Calculated properties

Sr12Mn6O23 (P-1) | r²SCAN+U | K0: 126 GPa
Y6SnTe3S2 (C2/m, monoclinic) | r²SCAN+rVV10 | (ρλ)_max (worst transport axis): 41.8 ×10⁻¹⁶ Ω m²
CrSi4P4 (P1, triclinic) | HSE06 hybrid DFT | theoretical band-gap energy: 0.00 eV
BaGeN (C2/m, monoclinic) | r2SCAN meta-GGA | per-atom electron population of the occupied N(2p) states: 3.6 | occupied N 2p band centre relative to EF: -5.82 eV